{"compound": "AgGe2AsSe6", "space_group": "C2/c", "method": "r2SCAN+rVV10", "first-neighbor distance r(Ge–Se) [Å]": 2.36, "first-neighbor distance r(As–Se) [Å]": 2.44, "first-neighbor distance r(Ag–Se) [Å]": 2.54}
{"compound": "Sc5ZrAg4", "space_group": "P4/mmm", "method": "r²SCAN", "Sc 3d contribution to N(EF) in states per eV per Sc atom": 0.89, "Zr 4d contribution to N(EF) in states per eV per Zr atom": 1.29, "Ag 4d contribution to N(EF) in states per eV per Ag atom": 0.056}
{"compound": "Mn4SiO4(TeO3)Cl2", "space_group": "P21/m", "method": "r2SCAN+U+rVV10", "single-crystal elastic constant C46 [GPa]": 0.9}
{"compound": "intermetallic Nb2NiIr", "space_group": "P4/mmm", "method": "r²SCAN", "optical absorption per unit volume of a small spherical particle in water between 400 and 700 nm [μm²/μm³]": 10, "optical absorption per unit volume of a small spherical particle in water between 700 and 1350 nm [μm²/μm³]": 4.0}
{"compound": "intermetallic CaNiAu", "space_group": "Imma", "method": "r²SCAN", "spectral width of the hyperbolic regime [eV]": 0.00, "avg. Im ε_inter for λ from 800 to 2500 nm": 48}
{"compound": "intermetallic Y3Pd4Al7", "space_group": "C2/m", "method": "r²SCAN", "mean Bader effective charge QB of Y [e]": 1.68, "mean Bader effective charge QB of Pd [e]": -2.82, "mean Bader effective charge QB of Al [e]": 0.90}
{"compound": "palladium gold telluride (Pd6AuTe)", "space_group": "Fm-3m", "method": "r²SCAN", "tellurium 5p occupation number per atom": 3.7, "band center ε_5p − EF of occupied Te states [eV]": -5.71}
{"compound": "Ba4Sb2F", "space_group": "I4/mmm", "method": "r2SCAN+rVV10", "barium 5p occupation number per atom": 6.0, "band center ε_5p − EF of occupied Ba states [eV]": -15.10, "antimony 5s occupation number per atom": 1.8, "band center ε_5s − EF of occupied Sb states [eV]": -9.32, "antimony 5p occupation number per atom": 4.8, "band center ε_5p − EF of occupied Sb states [eV]": -2.55}